{"compound": "tetragonal SnO2(100) covered by cubic ZnS(110)", "method": "r2SCAN+rVV10", "ideal work of separation (W_sep) [J m⁻²]": 0.388, "shortest film–substrate distance [Å]": 2.03, "dipole potential step across the interface [eV]": -0.374}
{"compound": "cubic BaSnO3(100) covered by tetragonal Ba2SnO4(001)", "method": "r2SCAN+rVV10", "ideal work of separation (W_sep) [J m⁻²]": 2.88, "shortest film–substrate distance [Å]": 2.06, "dipole potential step across the interface [eV]": -1.99}
{"compound": "cubic RbF(100) on top of tetragonal Cu2CdSnS4(001)", "method": "r2SCAN+rVV10 with HSE06 band edges", "VBO (RbF relative to Cu2CdSnS4) [eV]": -3.19, "CBO (RbF relative to Cu2CdSnS4) [eV]": 3.48}
{"compound": "orthorhombic AlGaN2(010) [wurtzite (10-10)] covered by tetragonal W5Si3(100)", "method": "r2SCAN+rVV10", "remark": "this method failed a lab check: work of separation", "ideal work of separation (W_sep) [J m⁻²]": 1.92}